DFT results

compound & case & functional & remark & result \\
\hline
reaction (EtCp)* → cyclo[C(CHCH3)CHCHCHCH]* + H* on Ni/Si-terminated NiSi(010) (axes b < a < c) & - & optB88-vdW//rev-vdW-DF2 & not checked against measurements & reaction energy (each species adsorbed separately) -0.46 eV \\
Si$_2$Cl$_6$* → 2 SiCl$_3$* on Br-precovered, Si-terminated NbSi$_2$(10$\bar{1}$2) (5.2 Br nm⁻²) & periodic surface cell of 1.53 square nanometres & r2SCAN+rVV10//rev-vdW-DF2 & the same calculation in rev-vdW-DF2 missed its lab check on clean surfaces' barriers; the barrier may be too low, as DFT didn't follow the whole path & energy of the transition state relative to the gas-phase reactant 1.03 eV \\
4H-SiC(0001) surface with one OH bonded to each topmost Si atom & F atom (in F5W; bonded to W) of the adsorbed product of the step O-H* + WF6 → O-WF5* + HF, coverage = 1.02/nm2 & r2SCAN ΔSCF on r2SCAN+rVV10 geometries & not checked against measurements; an idealized termination; the product may have lower forms & initial-state part of the F 1s shift (relative to F bonded to W in gaseous WF6) -1.80 eV \\
amorphous mixed oxide of indium, gallium and zinc in the atomic proportions 5:1:6 & In atom (bonded to 5 O at 2.10 to 2.22 Å), undefected host, quenched structure no. 7 & r2SCAN with semicore states & such values missed their lab check, which had only other elements; a learned potential made the glass & quadrupole coupling C_Q of ¹¹⁵In 182 MHz \\